First-principles data

Q: What does DFT-r2SCAN give for LaCuSeS [No. 14]?
A: The effective LO phonon energy ħω_LO is 26 meV.